Calculations on BaSr2Fe2N4 (space group Immm) with r2SCAN meta-GGA yield a mean Bader basin volume (Ba) of 27.2 Å³, a mean Bader basin volume (Sr) of 18.5 Å³, a mean Bader basin volume (Fe) of 17.2 Å³ and a mean Bader basin volume (N) of 17.5 Å³.

With r2SCAN+U+rVV10, we obtain for Ag2Br8MnSr (space group P2/m, monoclinic) a mean Bader basin volume (Ag) of 18.9 Å³, a mean Bader basin volume (Sr) of 18.9 Å³, a mean Bader basin volume (Mn) of 11.5 Å³ and a mean Bader basin volume (Br) of 34.6 Å³.

Calculations on SrCa2PuSe4 (space group P2/m) with r2SCAN+rVV10 yield a mean Bader basin volume (Sr) of 18.6 Å³, a mean Bader basin volume (Ca) of 14.0 Å³, a mean Bader basin volume (Pu) of 23.6 Å³ and a mean Bader basin volume (Se) of 36.5 Å³.

Calculations on Ca2CuPt (space group P2_1/m, monoclinic) with r2SCAN meta-GGA yield a mean Bader basin volume (Ca) of 14.9 Å³, a mean Bader basin volume (Pt) of 36.1 Å³ and a mean Bader basin volume (Cu) of 26.5 Å³.